DFT results

compound & system & method & remark & result \\
\hline
aminated (001) surface of monoclinic HfO$_2$ with bridging NH$_2$ and OH densities of 3.8 and 3.8 nm⁻², respectively & reaction Ru(EtCp)2 → Ru(EtCp)* + EtCp* (Ru(EtCp)2 = bis(ethylcyclopentadienyl)ruthenium), 1.06 nm² cell & ωB97M-V//r2SCAN+rVV10 & not checked against measurements; the slab has a lower form & adsorbed-product state energy with respect to the isolated reactants (with annealing of the surface) 1.92 eV \\
bare W(110) surface & reaction C4H10N* + H2 → BuNH2 + H* at a full inhibitor layer of butylamine (bound by BuNH2 → C4H10N* + ½ H2; 6.1 per nm²), 1.48 nm² cell & RPBE//r2SCAN+rVV10 & r2SCAN+rVV10 missed its lab check on layers' densities and losses; a higher saddle may lie on the way & apparent activation energy relative to the separated reactants 0.71 eV; highest energy barrier from a minimum lying on the path itself 1.70 eV \\
OH-terminated amorphous SiO$_2$ (4.1 OH nm⁻²) & reaction O-[C3H9Si]* + Cu(hfac)2 → O-Cu(hfac)* + [C3H9Si]hfac (Cu(hfac)2 = bis(hexafluoroacetylacetonato)copper) at a full inhibitor layer of (dimethylamino)trimethylsilane (bound by SiMe3(NMe2) + H* → SiC3H9* + C2H7N; 2.8 per nm²), 1.45 nm² cell, gas at 10 Pa & transition-state theory on HSE06-D3(BJ)//r2SCAN+rVV10 & not checked against measurements; crowded by its periodic images; one patch of a glass that a learned potential made; the slab has a lower form; with estimated vibrations & log10 of the net rate per site in s⁻¹ at 150 °C, for this reaction in the absence of competing ones -27.9; log10 of the net rate per site in s⁻¹ at 250 °C, for this reaction in the absence of competing ones -23.2; log10 of the net rate per site in s⁻¹ at 350 °C, for this reaction in the absence of competing ones -19.9 \\
bare Cu(100) surface & MoCl5 adsorbed on a full inhibitor layer of butanethiol (bound by BuSH → C4H9S* + ½ H2; 5.9 per nm²), less one molecule per cell,, 1.01 nm² cell & transition-state theory on rev-vdW-DF2//r2SCAN+rVV10 & not checked against measurements; it binds more strongly between the inhibitors; the adsorbed precursor is ionized, so this holds only at about one per cell; the reference layer relaxed to a lower form; with estimated vibrations & Arrhenius activation energy for molecular desorption (400 °C) 1.37 eV; decadic logarithm of the molecular desorption rate constant in s⁻¹ at 250 °C 3.6; decadic logarithm of the molecular desorption rate constant in s⁻¹ at 400 °C 6.6; decadic logarithm of the molecular desorption rate constant in s⁻¹ at 550 °C 8.4 \\
clean TiN(100) surface & reaction Co(CO)3(NO) → Co(CO)3* + NO*, 1.16 nm² cell, gas at 10 Pa & transition-state theory on r2SCAN+rVV10 & this method missed its lab check on sticking probabilities; its electronic state is in doubt; the adsorbed molecule has a nearly broken bond; the product can fall back, so it assumes a further step that takes 1 s; the saddle may be that of another motion; with estimated vibrations & log10 of the net rate per site in s⁻¹ at 150 °C, for this reaction in the absence of competing ones -1.8; log10 of the net rate per site in s⁻¹ at 250 °C, for this reaction in the absence of competing ones 1.2; log10 of the net rate per site in s⁻¹ at 350 °C, for this reaction in the absence of competing ones 2.7; log10 of the net rate per site in s⁻¹ at 450 °C, for this reaction in the absence of competing ones 2.6 \\
OH-terminated amorphous Al$_2$O$_3$ (7.2 OH nm⁻²) & reaction C8H11O2Si* + H2 → C8H12O2Si + H* at a full inhibitor layer of trimethoxy(phenyl)silane (bound by SiPh(OMe)3 + H* → SiC8H11O2* + CH4O; 1.8 per nm²), 1.11 nm² cell & HSE06-D3(BJ)//r2SCAN+rVV10 & r2SCAN+rVV10 missed its lab check on layers' densities and losses; a higher saddle may lie on the way; one patch of a glass that a learned potential made; the slab has a lower form & activation barrier from the adsorbed state 2.01 eV; apparent activation energy relative to the separated reactants 1.90 eV \\
bare Ru(0001) surface & reaction HfI4 → HfI4* (between the inhibitors) at a full inhibitor layer of 3-hexyne (bound by hexyne → C6H9* + ½ H2; 3.2 per nm²), less one molecule per cell,, 1.57 nm² cell, gas at 10 Pa & transition-state theory on rev-vdW-DF2//r2SCAN+rVV10 & not checked against measurements; from a constrained structure, not a true saddle; the inhibitors move aside, over an unknown barrier; the top may be a constrained point on the way into the layer; with estimated vibrations & E$_a$(from adsorbed state, 250 °C) in the Arrhenius rate law 0.46 eV \\
Si(100)-(2×1), with one OH and one H on each dimer, and every OH on the same side of the row & tricarbonyl(trimethylenemethane)ruthenium adsorbed, 1.18 nm² cell & rev-vdW-DF2//r2SCAN+rVV10 & not checked against measurements & adsorption energy for molecular (undissociated) adsorption, negative if favorable -0.51 eV \\
amorphous Si3N4 with 4.3 NH2 and 4.3 NH per nm², carrying the product of N-H* + Ru(cymene)(chd) → N-Ru(cymene)(chd·H)* & reaction Ru(cymene)(chd·H)* + H2 → RuH(cymene)* + chd·H2, 1.16 nm² cell & optB88-vdW//r2SCAN+rVV10 & not checked against measurements; its edge-sharing tetrahedra may be unusually reactive; one patch of a glass that a learned potential made; the reference surface relaxed to a lower form; the slab has a lower form; the surface rearranged as it relaxed & reaction energy to the fully separated products, referenced to the separated reactants 1.31 eV \\
wurtzite CoO(0001) with 5.7 bridging OH per nm² (a model of cobalt's native oxide) & HfCl4 adsorbed on a full inhibitor layer of butanethiol (bound by BuSH + OH* → C4H9S* + H2O; 5.7 per nm²), less one molecule per cell,, 1.40 nm² cell, gas at 10 Pa & transition-state theory on optB88-vdW//r2SCAN+rVV10 & not checked against measurements; this method nearly closes the oxide's gap; with estimated vibrations & log10(θ) at adsorption-desorption equilibrium for the intact molecule, 250 °C, reactions ignored -5.7 \\
bare Mo(110) surface & reaction C4H11OSi* → CH3* + C3H8OSi* at a full inhibitor layer of methoxytrimethylsilane (bound by SiMe3(OMe) → SiC4H11O* + ½ H2; 2.6 per nm²), 1.54 nm² cell & optB88-vdW//r2SCAN+rVV10 & r2SCAN+rVV10 missed its lab check on layers' densities and losses; a higher saddle may lie on the way; other bonds change too & barrier height 0.93 eV \\
Si0.5Ge0.5(100), with OH on each dimer's Si and H on its Ge, on alternate sides of the row & MoCl5 adsorbed, 1.22 nm² cell & HSE06-D3(BJ)//r2SCAN+rVV10 & not checked against measurements; its electronic state is in doubt; one random arrangement of the alloy & adsorption energy for molecular (undissociated) adsorption, negative if favorable -1.77 eV \\
bare cubic-phase TaN(100) with a distortion & pentakis(dimethylamido)tantalum adsorbed on a full inhibitor layer of aniline (bound by aniline → C6H6N* + ½ H2; 3.9 per nm²), less one molecule per cell,, 1.54 nm² cell, gas at 10 Pa & transition-state theory on rev-vdW-DF2//r2SCAN+rVV10 & not checked against measurements; its electronic state is in doubt; the ideal slab's distortion is peculiar to this cell; with estimated vibrations & log10(θ) at adsorption-desorption equilibrium for the intact molecule, 250 °C, reactions ignored -8.4 \\
OH-terminated amorphous InGaZnO$_4$ (6.9 OH nm⁻²) & reaction O-H* + Hf(MeCp)2Me(OMe) → O-Hf(MeCp)2(OMe)* + CH4 (Hf(MeCp)2Me(OMe) = methoxo(methyl)bis(methylcyclopentadienyl)hafnium), 1.16 nm² cell & r2SCAN+rVV10 & not checked against measurements; one patch of a glass that a learned potential made; the slab has a lower form & energy of the adsorbed products relative to the separated reactants -2.59 eV; reaction energy to the fully separated products, referenced to the separated reactants -2.48 eV; energy cost of desorbing the volatile by-product 0.11 eV \\
amorphous MoO$_3$ with 4.1 OH/nm² (model of the native oxide on Mo) & reaction O-[C3H9Si]* + Ru(EtCp)2 → O-Ru(EtCp)* + [C3H9Si]EtCp (Ru(EtCp)2 = bis(ethylcyclopentadienyl)ruthenium) at a full inhibitor layer of (dimethylamino)trimethylsilane (bound by SiMe3(NMe2) + H* → SiC3H9* + C2H7N; 2.7 per nm²), less one molecule per cell,, 1.46 nm² cell, gas at 10 Pa & transition-state theory on optB88-vdW//r2SCAN+rVV10 & not checked against measurements; a lower path may exist; a structure isn't fully relaxed; from a constrained structure, not a true saddle; its electronic state is in doubt; one patch of a glass that a learned potential made; the final products' energy is unknown; with estimated vibrations & log10 of the net rate per site in s⁻¹ at 150 °C, for this reaction in the absence of competing ones -56.8; log10 of the net rate per site in s⁻¹ at 250 °C, for this reaction in the absence of competing ones -44.1; log10 of the net rate per site in s⁻¹ at 350 °C, for this reaction in the absence of competing ones -37.1 \\